DFT results

HSE06+BSE predicts that F7SrTa [P2_1/m, no. 11] has a lowest direct exciton binding energy of 3.043 eV, an energy of the lowest optically active exciton of 6.451 eV and a n at 589 nm including e–h interaction of 1.615.
LDA predicts that MgZnS2 [P-4m2] has an atomic volume of 20.1 A^3/atom.